With r2SCAN, we obtain for Sr2Ni4AlGe3 (space group P-4m2) a width of hyperbolic range of 0.00 eV and a mean interband ε2 from 800 to 2500 nm of 33.

Calculations on Y3Mg3Pd2Cu (space group P-62m) with r2SCAN yield a width of hyperbolic range of 0.00 eV and a mean interband ε2 from 800 to 2500 nm of 43.

With r2SCAN, we obtain for BaPt2Sn (space group Pnma) a width of hyperbolic range of 0.00 eV and a mean interband ε2 from 800 to 2500 nm of 30.

Calculations on AgCu2GeS4 (space group I-42m) with r2SCAN yield a width of hyperbolic range of 0.00 eV and a mean interband ε2 from 800 to 2500 nm of 4.7.

Calculations on Zr3Pd2In3 (space group P-62m) with r2SCAN yield a width of hyperbolic range of 0.00 eV and a mean interband ε2 from 800 to 2500 nm of 36.

With r2SCAN, we obtain for Sc2ZnIn (space group P4/mmm) a width of hyperbolic range of 0.06 eV and a mean interband ε2 from 800 to 2500 nm of 19.

With r2SCAN, we obtain for MgHf5Rh6 (space group Immm) a width of hyperbolic range of 0.00 eV and a mean interband ε2 from 800 to 2500 nm of 27.

With r2SCAN, we obtain for YInGa2 (space group P4/mmm) a width of hyperbolic range of 0.00 eV and a mean interband ε2 from 800 to 2500 nm of 34.

With r2SCAN, we obtain for YMg2Pd4In (space group R-3m) a width of hyperbolic range of 0.00 eV and a mean interband ε2 from 800 to 2500 nm of 29.

Calculations on Tb2Ni2Sn (space group P4/mbm) with r2SCAN yield a width of hyperbolic range of 0.00 eV and a mean interband ε2 from 800 to 2500 nm of 39.

Calculations on Sr2NiP (space group R3m) with r2SCAN+rVV10 yield a width of hyperbolic range of 0.64 eV and a mean interband ε2 from 800 to 2500 nm of 16.

Calculations on YAg2Zn5 (space group Immm) with r2SCAN yield a width of hyperbolic range of 0.00 eV and a mean interband ε2 from 800 to 2500 nm of 50.

With r2SCAN, we obtain for Pd3AuZn8 (space group C2/m) a width of hyperbolic range of 0.00 eV and a mean interband ε2 from 800 to 2500 nm of 17.

Calculations on Sr2Rh4CuSn3 (space group P-4m2) with r2SCAN yield a width of hyperbolic range of 0.00 eV and a mean interband ε2 from 800 to 2500 nm of 38.

With r2SCAN, we obtain for Ca2IrSi (space group Amm2) a width of hyperbolic range of 0.47 eV and a mean interband ε2 from 800 to 2500 nm of 18.

Calculations on Ba3Ag9In2 (space group Immm) with r2SCAN yield a width of hyperbolic range of 0.00 eV and a mean interband ε2 from 800 to 2500 nm of 42.

With r2SCAN, we obtain for Ba3Pd8In (space group R3m) a width of hyperbolic range of 0.00 eV and a mean interband ε2 from 800 to 2500 nm of 25.

With r2SCAN, we obtain for Mg2PdGa3 (space group Pmm2) a width of hyperbolic range of 0.00 eV and a mean interband ε2 from 800 to 2500 nm of 38.

Calculations on Zr6ZnSn2 (space group P-62m) with r2SCAN yield a width of hyperbolic range of 0.00 eV and a mean interband ε2 from 800 to 2500 nm of 27.

With r2SCAN, we obtain for Ni4CuAl3 (space group P4/mmm) a width of hyperbolic range of 0.00 eV and a mean interband ε2 from 800 to 2500 nm of 25.

Calculations on MoNi9Ga2 (space group P4/mmm) with r2SCAN yield a width of hyperbolic range of 0.00 eV and a mean interband ε2 from 800 to 2500 nm of 66.

With r2SCAN, we obtain for BaCu2SnGe (space group P4/nmm) a width of hyperbolic range of 0.00 eV and a mean interband ε2 from 800 to 2500 nm of 21.

With r2SCAN, we obtain for Y4Ir2In5 (space group P2/m) a width of hyperbolic range of 0.00 eV and a mean interband ε2 from 800 to 2500 nm of 44.

With r2SCAN+rVV10, we obtain for Ta3NbSe2 (space group P4mm) a width of hyperbolic range of 0.00 eV and a mean interband ε2 from 800 to 2500 nm of 38.